Simulation summary

Within PBEsol, NaBaSeF [P4/nmm] (remark: doubtful) is found to have a n_e − n_o of -0.110.
Within r2SCAN, tetragonal Rb2NaInF6 [I4/m] is found to have a n_e − n_o of 0.000.